Calculated properties

Within r2SCAN+rVV10, a 4-layer stack of MoSe2 in AbA BcB CaC AbA stacking (sites lettered from the bottom, anions in capitals, doped by two symmetric gates, carriers at 300 K, atoms held fixed) (remark: not checked against measurements) is found to have a fractional carrier population of layer 3 from the bottom at an n-type doping of 1×10¹³ cm⁻² of 0.24, a fractional carrier population of layer 4 from the bottom at an n-type doping of 1×10¹³ cm⁻² of 0.09, a fractional carrier population of layer 1 from the bottom at an n-type doping of 3×10¹³ cm⁻² of 0.34, a fractional carrier population of layer 2 from the bottom at an n-type doping of 3×10¹³ cm⁻² of 0.25, a fractional carrier population of layer 3 from the bottom at an n-type doping of 3×10¹³ cm⁻² of 0.21 and a fractional carrier population of layer 4 from the bottom at an n-type doping of 3×10¹³ cm⁻² of 0.19.

MoS₂ (4 ML, layer sequence AbA BcB AbA BcB) (sites lettered from the bottom, anions in capitals, doped by two symmetric gates, carriers at 300 K, atoms held fixed) was studied in DFT-LDA (remark: not checked against measurements), where its fractional carrier population of layer 3 from the bottom at an n-type doping of 1×10¹³ cm⁻² equals 0.38, its fractional carrier population of layer 4 from the bottom at an n-type doping of 1×10¹³ cm⁻² equals 0.15, its fractional carrier population of layer 1 from the bottom at an n-type doping of 3×10¹³ cm⁻² equals 0.24, its fractional carrier population of layer 2 from the bottom at an n-type doping of 3×10¹³ cm⁻² equals 0.25, its fractional carrier population of layer 3 from the bottom at an n-type doping of 3×10¹³ cm⁻² equals 0.34 and its fractional carrier population of layer 4 from the bottom at an n-type doping of 3×10¹³ cm⁻² equals 0.17.

a 4-layer stack of WS2 in AbA BcB CaC AbA stacking (sites lettered from the bottom, anions in capitals, doped by two symmetric gates, carriers at 300 K, atoms held fixed) was studied in DFT-LDA (remark: not checked against measurements), where its fractional carrier population of layer 3 from the bottom at an n-type doping of 1×10¹³ cm⁻² equals 0.22, its fractional carrier population of layer 4 from the bottom at an n-type doping of 1×10¹³ cm⁻² equals 0.07, its fractional carrier population of layer 1 from the bottom at an n-type doping of 3×10¹³ cm⁻² equals 0.33, its fractional carrier population of layer 2 from the bottom at an n-type doping of 3×10¹³ cm⁻² equals 0.32, its fractional carrier population of layer 3 from the bottom at an n-type doping of 3×10¹³ cm⁻² equals 0.23 and its fractional carrier population of layer 4 from the bottom at an n-type doping of 3×10¹³ cm⁻² equals 0.12.

Within r2SCAN+rVV10, a 4-layer stack of H-MoTe2 in AbA BcB AbA BcB stacking (sites lettered from the bottom, anions in capitals, doped by two symmetric gates, carriers at 300 K, atoms held fixed) (remark: not checked against measurements) is found to have a fractional carrier population of layer 3 from the bottom at an n-type doping of 1×10¹³ cm⁻² of 0.35, a fractional carrier population of layer 4 from the bottom at an n-type doping of 1×10¹³ cm⁻² of 0.16, a fractional carrier population of layer 1 from the bottom at an n-type doping of 3×10¹³ cm⁻² of 0.32, a fractional carrier population of layer 2 from the bottom at an n-type doping of 3×10¹³ cm⁻² of 0.18, a fractional carrier population of layer 3 from the bottom at an n-type doping of 3×10¹³ cm⁻² of 0.25 and a fractional carrier population of layer 4 from the bottom at an n-type doping of 3×10¹³ cm⁻² of 0.25.